crystal  symmetry  system  method  remark  result
S_N at the 180° (112̄0) domain wall in wurtzite AlN  -  the armchair inversion boundary, charge +1, one defect per 107 Å² of wall, wall moving held flat  LDA on r2SCAN+rVV10 geometries  not checked against measurements  energy barrier for moving the defect-free domain wall over the same wall area 1.946 eV
NiSi  Pnma, orthorhombic  Ni on the Si site (Ni_Si)  RPBE + defect scattering theory  not checked against measurements  orientationally averaged specific residual resistivity (dilute limit) 10.2 μΩ cm per at.%
CHFCHCH₂⁻ formation from gas-phase CH₂FCH=CH₂ by electron attachment with loss of a neutral hydrogen atom  -  parent molecule: 3-fluoropropene  B2GP-PLYP-D3(BJ)//ωB97X-D3(BJ)  not checked against measurements  0 K thermochemical threshold energy 3.00 eV
the aqueous cleavage of the Si-Ge bond of Si(GeH3)(OH)2-GeH3 (a cluster model of SiGe) by water  -  3 further explicit waters, in pure water, associative path  DLPNO-CCSD(T)/CBS//B3LYP-D4 plus ωB97M-V/SMD solvation  this method missed its lab check; the change with temperature is unreliable; ωB97M-V's barriers for Ge and SiGe are far above those from measured etch rates  per-bond log10 TST rate (rate in s⁻¹) in water alone at T = 80 °C -1.6; per-bond log10 TST rate (rate in s⁻¹) in water alone at T = 160 °C -0.7
an isolated pair of neutral N and Cr atoms  -  lowest electronic state found, relative to the separate atoms  scalar-relativistic PBE0  not checked against measurements  two-body interaction energy at 1.4 Å separation -2.700 eV
amorphous indium gallium zinc oxide with an atomic ratio of In:Ga:Zn = 5:1:6  -  In atom (bonded to 6 O; 3.83 Å from the defect) at interstitial H (charge -1; as H on metal; nearest metals Zn at 1.7 Å, Zn at 1.8 Å, Zn at 2.7 Å, Zn at 3.1 Å and Zn at 3.2 Å)  r²SCAN  such values missed their lab check, which had only other elements; a learned potential made the glass; usually not the lowest form at this charge  C_Q(¹¹⁵In) 196 MHz; ηQ 0.68
Hf(NMe2)4 adsorbed on 4H-SiC(0001), with one OH on each top Si atom  -  coverage 1.02 per nm², intact  r2SCAN+rVV10  an idealized termination; at best metastable, as a reacted form is lower in r2SCAN+rVV10  net Bader charge of the adsorbate 0.15 e; vacuum-level change caused by the adsorbate -0.46 eV
polar orthorhombic (Pca2_1) Hf₀.₅Zr₀.₅O₂, Ge on 6.25% of cation sites, uncompensated O vacancies on 1.56% of O sites  -  stress-free, one quasi-random Hf15Zr15Ge2O63 cell, single domain, axis 1 the long one and 3 along the polarization as counted from fluorite  HSE  not checked against measurements  elastic modulus C44 83 GPa; elastic modulus C55 69 GPa; elastic modulus C66 107 GPa